titanium chromium manganese oxide (TiCr2MnO8) [Cm] by GGA-PBEsol -> net magnetization 0.58 μB per atom